First-principles data

compound; space group; theory; result; experiment
Fe5GaSn2; P4/mmm; DFT-PBEsol; ΔEf 0.10 eV atom⁻¹; -
high-pressure clinoenstatite (MgSiO3); -; HSE06+BSE; n(589 nm) with excitonic effects 1.719; MgSiO3 (clinoenstatite): refractive index = 1.654 (at 589 nm, single value for biaxial crystal)
Sr2Rh2Ru; Immm; DFT-PBEsol; net magnetic moment μ 0.27 μB/atom; -
monoclinic SnCo4Fe; C2/m, #12; DFT-PBEsol; cell volume per atom 11.9 Å3/atom; -
Na2ZnSnS4; I-42m; DFT (LDA); computed band gap 1.19 eV; Na2ZnSnS4 (tetragonal, I-4): band gap = 3.1 eV
tetragonal PbTiBa2O6; P4/mmm, #123; DFT-PBEsol; ΔEf -2.46 eV atom⁻¹; -
Ti3TaC3; Cmcm; HISS; electronic DOS in a window of about ±0.4 eV centered on the Fermi energy 0.263 states/eV per atom; -
orthorhombic Ga2In2ScN5; Imm2, #44; vdW-DF-C09; cell volume per atom 13.8 Å3/atom; -